Simulation summary

At the LDA level, a two-dimensional structure of TiSeTe (uniaxial strain εxx = +1%, x ∥ shortest lattice vector) shows a DOS near EF (about ±0.2 eV) of 0.450 states/eV per atom, an E_strained − E_unstrained of 0.567 meV/atom and a 2D uniaxial stress σ (positive in tension) of 0.507 N/m.
According to PBE+D4+U, cubic Pr₃CdC (Pm3̄m) has a DOS near EF (about ±0.2 eV) of 0.938 states/eV per atom, a degree of spin polarisation around EF of 0.21 % and a maximum spin magnetic moment on a single atom of 1.984 μ_B.
At the PBEsol level, tetragonal CdZnO₂ (P4/nmm) (lattice fixed to that of GeZnO₂) shows a DOS near EF (about ±0.2 eV) of 0.313 states/eV per atom.
According to PBEsol, orthorhombic IrPt₇ (Cmmm) has a DOS near EF (about ±0.2 eV) of 1.655 states/eV per atom.
According to LDA, orthorhombic Ru₃Ir₅ (Amm2) (remark: doubtful: the k-mesh, or the interpolation on it, may be too coarse) has a DOS near EF (about ±0.2 eV) of 0.975 states/eV per atom.
At the PBEsol level, monoclinic Sr₂Ga₃Al₅ (P2) (-1.2% [001] uniaxial strain) shows a DOS near EF (about ±0.2 eV) of 0.228 states/eV per atom, an E_strained − E_unstrained of 0.908 meV/atom and a tension-positive uniaxial stress of -1.117 GPa.
At the optB88-vdW level, tetragonal CoAgCu₆ (P4/mmm) (biaxial ε∥ = -3%, (001) plane) shows a DOS near EF (about ±0.2 eV) of 0.489 states/eV per atom, a degree of spin polarisation around EF of -52.76 % and a maximum spin magnetic moment on a single atom of 1.202 μ_B.
At the PBE level, Pt2NiSi6 (P-3m1) shows a DOS near EF (about ±0.2 eV) of 0.308 states/eV per atom.